rhombohedral Mg4Rh3Cu [R-3m] by HSEsol -> density of states within about 0.2 eV of the Fermi level 0.221 states/eV per atom
cubic Co7Al [Fm-3m], -1.5% strain applied along the [001] axis by PBEsol -> density of states within about 0.2 eV of the Fermi level 1.324 states/eV per atom, spin polarisation near the Fermi level -61.77 %, largest spin moment on one atom 1.466 μB, energy relative to the unstrained cell 1.064 meV/atom, uniaxial stress, positive in tension -1.971 GPa
hexagonal La2LiZnSi2 [P-6m2], using the La2CuZnSi2 cell parameters by HSE06 -> density of states within about 0.2 eV of the Fermi level 0.529 states/eV per atom
orthorhombic WRh2 [Immm] by PBEsol -> density of states within about 0.2 eV of the Fermi level 0.977 states/eV per atom, mean Fermi velocity 3.964 10⁵ m/s, shear modulus (Hill average) 143.2 GPa, Young's modulus (Hill average) 372.9 GPa, Poisson's ratio (Hill average) 0.302, longitudinal speed of sound in a polycrystal 5.755 km/s
WC-type ruthenium monoboride, (10-10) biaxial strain, ε_∥ = +2%, ε_⊥ = 0 by AM05 -> density of states within about 0.2 eV of the Fermi level 0.277 states/eV per atom, mean Fermi velocity 6.529 10⁵ m/s, energy relative to the unstrained cell 19.41 meV/atom, mean in-plane stress, positive in tension 15.40 GPa
tetragonal La3ZnIn2 [P4/mmm], +2.25% (001) biaxial strain by r²SCAN+SOC -> density of states within about 0.2 eV of the Fermi level 0.840 states/eV per atom, energy relative to the unstrained cell 5.196 meV/atom, mean in-plane stress, positive in tension 1.223 GPa
V2Pd [P4/nmm] by HSE06 -> density of states within about 0.2 eV of the Fermi level 0.638 states/eV per atom
trigonal YTiZr [P3m1], using the YScZr cell parameters by PBEsol -> density of states within about 0.2 eV of the Fermi level 1.827 states/eV per atom, mean Fermi velocity 2.200 10⁵ m/s, Drude plasma energy (mean over directions) 3.451 eV, Drude plasma energy (in the basal plane) 3.647 eV, Drude plasma energy (along c) 3.021 eV, resistivity times mean free path, ρλ (mean over directions) 10.81 10⁻¹⁶ Ω m²
rhombohedral In3AlSb2As2 [R3m], +2.4% (0001) biaxial strain by BEEF-vdW -> density of states within about 0.2 eV of the Fermi level 0.051 states/eV per atom, energy relative to the unstrained cell 9.491 meV/atom, mean in-plane stress, positive in tension 1.907 GPa
L10 NiFe [P4/mmm] by LDA+SOC -> density of states within about 0.2 eV of the Fermi level 0.734 states/eV per atom, largest spin moment on one atom 2.508 μB, largest orbital moment on one atom, in size 0.057 μB; vs lab value: Fe0.5Ni0.5 (alloy, Fm-3m): ordered moment 2.6 μB (for Fe, neutron diffraction and magnetometry)
tetragonal Ti2InSb3 [P-4m2] by PBEsol -> density of states within about 0.2 eV of the Fermi level 0.546 states/eV per atom, shear modulus (Hill average) 58.87 GPa, Young's modulus (Hill average) 146.1 GPa, elastic constant C11 161.9 GPa, elastic constant C12 72.11 GPa, elastic constant C13 49.24 GPa
Sr6AlFeO2 [Fm-3m], -1.5% uniaxial strain along [111] by r2SCAN -> density of states within about 0.2 eV of the Fermi level 0.499 states/eV per atom, spin polarisation near the Fermi level -53.14 %, largest spin moment on one atom 2.782 μB
C40 VSi2 [P6422] by PBEsol -> density of states within about 0.2 eV of the Fermi level 0.584 states/eV per atom
tetragonal ScNb2Ru3 [P4/mmm], using the YNb2Ru3 cell parameters by rev-vdW-DF2 -> density of states within about 0.2 eV of the Fermi level 0.868 states/eV per atom
2H-tantalum diselenide [P6_3/mmc], +0.8% strain applied along the [1-100] axis by rev-vdW-DF2 -> density of states within about 0.2 eV of the Fermi level 0.837 states/eV per atom, energy relative to the unstrained cell 0.595 meV/atom, uniaxial stress, positive in tension 1.074 GPa
hexagonal RuGe [P6/mmm], using the FeGe cell parameters by r²SCAN+rVV10 -> density of states within about 0.2 eV of the Fermi level 0.645 states/eV per atom, spin polarisation near the Fermi level -29.15 %, largest spin moment on one atom 0.897 μB
Ti4GaC2P [P-6m2] by HISS -> density of states within about 0.2 eV of the Fermi level 0.357 states/eV per atom
WZn2Ag [P4/mmm] by vdW-DF3-opt1 -> density of states within about 0.2 eV of the Fermi level 0.302 states/eV per atom
ZrTaSi [P4/nmm] by HSE06 (remark: doubtful) -> density of states within about 0.2 eV of the Fermi level 0.284 states/eV per atom
SnSi7 [P3m1] by vdW-DF3-opt1 -> density of states within about 0.2 eV of the Fermi level 0.096 states/eV per atom
KNiF2Cl2 [P4/mmm] by PBEsol+U -> density of states within about 0.2 eV of the Fermi level 0.186 states/eV per atom
rhombohedral BaInCu2 [R3m] by WC -> density of states within about 0.2 eV of the Fermi level 0.581 states/eV per atom, mean Fermi velocity 4.691 10⁵ m/s
tetragonal RhPd5 [P4/mmm] by TM -> density of states within about 0.2 eV of the Fermi level 2.008 states/eV per atom
monoclinic ordered Rb0.5K0.5O3 [C2/m] by HSE06 -> density of states within about 0.2 eV of the Fermi level 0.867 states/eV per atom